Simulation summary

bilayer of GaSe-type GaInSe2 (Se-Ga-In-Se from the bottom) on ZrSe2 with its upper layer shifted 5/12 of the cell's long diagonal from AbC CaaC stacking, bottom-up site labels, anion sites upper case, layers lattice-matched by strain, AbC AbbA located at 1/3 by r²SCAN+rVV10 (remark: not checked against measurements) → energy relative to AbC AbbA stacking 11.91 meV per unit cell, vertical separation between the closest atomic planes of neighboring layers 3.212 Å, Δφ (electrostatic potential in vacuum, above minus below) -231.2 mV
bilayer of GaSe-type Ga2SeTe (Te-Ga-Ga-Se from the bottom) on SnSe2 midway between AbC AbbA and AbC BccB stacking, stacking listed bottom to top, anions in uppercase, layers strained to a common in-plane lattice constant by LDA (remark: not checked against measurements; rough, as the gap is nearly or fully closed) → energy relative to AbC AbbA stacking 27.88 meV per unit cell, vertical separation between the closest atomic planes of neighboring layers 3.191 Å, Δφ (electrostatic potential in vacuum, above minus below) 163.1 mV